{"formula": "an As vacancy with added H near the interface of Al2O3 on cation-terminated In0.5Ga0.5As(001)", "case": "7.9 Å into the In0.5Ga0.5As from interface 1, the upper cation-terminated (001) face of In0.5Ga0.5As against Al2O3", "xc": "DFT-HSE06", "remark": "one site in one model; a metastable level; this method missed its lab check", "transition level above valence band of In0.5Ga0.5As (+2/+1) [eV]": 0.42}